Simulation summary

We ran r²SCAN+DMFT at 600 K with a fixed double counting on tetragonal Fe5Pd4 in I4/mmm and found that its sensitivity of the electrical resistivity to a factor-of-ten decrease in the assumed scattering rate is 4 %, its S²σ (paramagnetic, DMFT, T = 600 K) is 0.3 μW/(cm K²) and its electronic thermal conductivity κ_e in the paramagnetic state at 600 K from DMFT is 13.6 W/mK. We ran Boltzmann equation in r²SCAN on monoclinic Sr2ScNbO6 in P21/c (temperature: 300) and found that its directionally averaged lattice contribution to the thermal conductivity at 300 K (DFT, r2SCAN) is 3.19 W/mK, its κ_lat along the lowest-conductivity axis (T = 300 K, BTE, r²SCAN) is 3.06 W/mK, its r2SCAN Boltzmann-transport lattice thermal conductivity anisotropy (highest/lowest direction) at 300 K is 1.08, its average frequency-normalised phonon linewidth at 300 K (Boltzmann transport, r2SCAN) is 3.20 % and its off-diagonal fraction κ_OD/κ_L at 300 K (BTE, r2SCAN) is 21.00 %. We ran r2SCAN meta-GGA on tetragonal MgZnSi2As4 in I-4 and found that its max. principal κ_L (300 K, BTE, r2SCAN) is 16.41 W/mK. We ran r2SCAN meta-GGA on Ba2BiTaO6 in C2/m and found that its volumetric mass density is 8.01 g cm⁻³, its energy relative to competing phases is 10 meV/atom and its cohesive energy E_c is 5.91 eV per atom. We ran r2SCAN meta-GGA on In5As3S3 in Cm and found that its volumetric mass density is 4.76 g cm⁻³ and its cohesive energy E_c is 3.20 eV per atom. When monoclinic LuCuW2O8 in P2/c is calculated with r²SCAN+rVV10, the enthalpy of formation is -2.49 eV per atom. When tetragonal Ag3SbO4 in P4122 (gap: HSE06, wavelength: 589, thickness: 500) is calculated with r²SCAN with independent particles and HSE06's gap, at long wavelengths, the long-wavelength refractive index (IPA) is 2.29 and the static birefringence Δn (IPA) is 0.012. When the (021) surface of Zr3SnC in Cmcm is calculated with r2SCAN meta-GGA, the surface energy is 1.89 J m⁻². When Ba2MgCoCr2F14 in C2/c is calculated with r²SCAN+U, the theoretical band gap is 3.78 eV. We ran r²SCAN+D4 on BiTeI in P3m1 and found that its volumetric mass density is 6.57 g cm⁻³ and its energy relative to competing phases is -31 meV/atom. Experimentally, it has a density of 6.91 g/cm³ (experimental density). When trigonal Ti3TeS5 in P3m1 is calculated with r²SCAN+rVV10, the G is 26 GPa and the Young's modulus is 65 GPa. We ran HSE06 hybrid DFT on hexagonal NaBeAs in P63/mmc and found that its theoretical smallest valence-to-conduction band separation at the same k-point is 2.17 eV and its theoretical band gap including spin-orbit coupling is 1.89 eV.